Calculated properties

compound; case; theory; average length of the Sr–N bonds [angstrom]; minimum intermolecular N–H distance [angstrom]; minimum intermolecular C–H distance [angstrom]; shortest intermolecular d(C···C) [angstrom]
solid Sr(C9H10BN6)2 (C9H10BN6 has SMILES c1cnn([BH-](n2cccn2)n2cccn2)c1); molecular solid, space group: P21/c, formula units per primitive cell: 4; rev-vdW-DF2; 2.624; 2.54; 2.67; 3.38